gas-phase ion-pair formation e⁻ + ZrCpBr → ZrCp⁺ + Br⁻ + e⁻
functional: PBE0-D3(BJ)//ωB97X-D3(BJ)
remark: not checked against measurements
E_th (thermochemical, 0 K): 7.07 eV

polar orthorhombic (Pca21) ZrO2 with Gd on 6.25% of the cation sites and compensating vacancies on 1.56% of the O sites, (111) film at +1% biaxial strain, one quasi-random Zr30Gd2O63 cell, lowest unconstrained path found for polarization reversal in 32 formula units
functional: r2SCAN+rVV10
remark: not checked against measurements
energy barrier for polarization reversal: 11.7 meV per formula unit

gas-phase reaction HfCpCl3 + Si(OCH3)(OSiH3)3 → Hf(CH3O)CpCl2 + SiCl(OSiH3)3, second reactant: a molecular model of a methoxy group; surface modeled: silica
functional: ωB97M-V//ωB97X-D3(BJ)
remark: not checked against measurements
heat of reaction ΔH at 298 K: 30.3 kJ mol⁻¹
reaction Gibbs free energy (T = 100 °C, p = 1 bar): 29.1 kJ mol⁻¹
reaction Gibbs free energy (T = 200 °C, p = 1 bar): 29.1 kJ mol⁻¹
reaction Gibbs free energy (T = 300 °C, p = 1 bar): 29.2 kJ mol⁻¹
reaction Gibbs free energy (T = 400 °C, p = 1 bar): 29.3 kJ mol⁻¹

H loss from CH2OH* to give CHOH* and H* on the Si-terminated (10-11) facet of hexagonal-phase MoSi2
functional: harmonic transition-state theory on optB88-vdW//rev-vdW-DF2
remark: the same calculation in rev-vdW-DF2 missed its lab check on barriers; the surface itself rearranges
log10 k_f(200 °C) in s⁻¹: 3.9
log10 k_f(300 °C) in s⁻¹: 5.6
log10 k_f(400 °C) in s⁻¹: 6.8